Relaxed structures from a DFT study of S on O's site next to Sn on Hf's site in HfO2 (P21/c); on the O site with 3 Hf at a mean 2.08 Å

They can include metastable forms, forms that only their symmetry keeps from distorting, and reference structures, such as a clean host or a free molecule. Many lattices were held, and may come from another functional. Learned potentials proposed many of the starting structures, and made any amorphous part.

A supercell with the defect (47 Hf, 95 O, 1 S and 1 Sn atoms, charge -1, net moment 1 μB), relaxed in HSE06:
144
Lattice="-4.2489 10.3633 -5.2169 4.2489 10.3633 5.2169 11.0918 -5.1816 -5.2374" pbc="T T T"
Hf 7.743 5.441 -8.974
O 6.146 6.526 -7.902
O 6.651 3.856 -7.747
O 6.642 9.037 -7.705
O 8.432 0.877 -7.043
O 3.364 6.013 -7.018
O 8.431 5.977 -6.993
O 8.469 11.246 -7.004
Hf 5.101 4.962 -6.756
Hf 5.084 10.151 -6.751
Hf 7.281 2.397 -6.322
Hf 2.222 7.507 -6.296
Hf 7.307 7.547 -6.327
O 9.023 3.44 -6.068
O -1.035 8.424 -6.103
O 9.032 8.622 -6.063
O 9.006 -1.718 -6.032
O 3.919 3.441 -6.013
O 3.932 8.617 -6.044
O 10.825 1.314 -5.367
O 10.824 6.438 -5.355
O 10.855 11.616 -5.356
O 5.73 1.265 -5.336
O 0.661 6.391 -5.316
O 5.737 6.431 -5.326
O 0.658 11.6 -5.305
O 5.748 11.627 -5.349
O 10.674 -3.967 -5.23
O 11.219 -1.114 -5.058
O 6.217 3.926 -5.118
O 1.169 9.085 -5.109
O 6.221 9.114 -5.114
O 8.036 1.742 -4.428
O 2.954 6.9 -4.41
O 8.03 6.925 -4.414
O 2.949 12.091 -4.411
O 8.043 12.107 -4.42
Hf 9.766 2.816 -4.169
Hf 4.667 7.989 -4.15
Hf 9.763 7.983 -4.159
Hf 4.664 13.165 -4.15
Hf 9.773 13.197 -4.17
Hf 9.738 -2.393 -4.124
Hf 4.635 2.795 -4.132
Hf -0.466 7.974 -4.15
O -2.29 12.318 -4.116
Hf -0.464 13.195 -4.071
Hf 6.889 0.224 -3.715
Hf 11.973 0.264 -3.672
Hf 1.748 5.386 -3.696
Hf 6.874 5.399 -3.71
Hf 11.991 5.391 -3.7
Hf 1.766 10.583 -3.683
Hf 6.882 10.587 -3.714
Hf 11.955 10.582 -3.723
Hf 6.866 15.758 -3.701
O -1.605 9.537 -3.478
O 8.592 -0.837 -3.421
O 3.473 4.305 -3.402
O 8.594 4.332 -3.447
O 3.492 9.502 -3.438
O 8.601 9.508 -3.439
O 3.502 14.68 -3.428
O 8.586 14.682 -3.42
O 5.318 11.694 -2.756
O 5.299 1.31 -2.708
O 10.412 1.359 -2.731
O 0.18 6.547 -2.725
O 5.316 6.523 -2.729
O 10.41 6.52 -2.738
O 0.197 11.694 -2.705
O 10.396 11.711 -2.738
O 5.301 16.86 -2.722
O 0.581 3.957 -2.584
O 5.869 -1.396 -2.535
O 5.789 3.838 -2.511
O 10.888 3.855 -2.517
O 0.68 9.04 -2.509
O 5.795 9.023 -2.511
O 10.888 9.028 -2.515
O 0.666 14.194 -2.495
O 5.796 14.195 -2.509
O 7.595 0.858 -1.802
O 2.488 6.039 -1.801
O 7.603 6.037 -1.808
O 12.723 6.051 -1.818
O 2.504 11.228 -1.811
O 7.607 11.218 -1.805
O 2.476 16.34 -1.787
Hf 4.222 10.14 -1.554
Hf 4.409 -0.305 -1.507
Hf -0.96 5.004 -1.538
Hf 4.248 4.995 -1.536
Hf 9.333 4.971 -1.547
Hf -0.911 10.151 -1.538
Hf 9.335 10.151 -1.542
Hf -0.895 15.342 -1.524
Hf 4.225 15.307 -1.53
S 2.173 0.502 -1.295
Hf 6.441 2.387 -1.069
Hf 11.566 2.409 -1.088
Hf 1.311 7.567 -1.099
Hf 6.446 7.557 -1.093
Hf 11.555 7.556 -1.101
Hf 1.315 12.727 -1.078
Hf 6.44 12.737 -1.094
Hf 1.351 17.904 -1.099
Sn 1.307 2.69 -0.944
O 8.177 3.448 -0.828
O 13.277 3.49 -0.822
O 3.046 8.638 -0.82
O 8.161 8.634 -0.82
O 3.048 13.796 -0.822
O 3.16 3.511 -0.734
O 4.893 11.608 -0.188
O 4.878 6.443 -0.119
O 9.972 6.437 -0.132
O 5.416 3.933 0.121
O 10.471 3.937 0.097
O 0.228 9.125 0.099
O 5.347 9.093 0.081
O 10.458 9.124 0.088
O 0.227 14.29 0.106
O 5.363 14.26 0.089
O 0.257 19.425 0.097
O 2.035 6.924 0.8
O 7.176 6.918 0.811
O 12.23 6.949 0.828
O 2.026 12.094 0.79
O 2.055 17.278 0.82
O 7.157 12.078 0.851
Hf 3.763 7.971 1.079
Hf 8.903 7.99 1.072
Hf 3.768 13.158 1.074
Hf 6.019 5.39 1.522
Hf 5.962 10.535 1.455
O 2.643 4.412 1.8
O 2.573 9.46 1.805
O 7.775 9.525 1.8
O 2.545 14.664 1.798
O 4.308 11.581 2.288
O 4.445 6.48 2.491
O 4.883 8.925 2.65
Hf 3.418 10.195 3.679
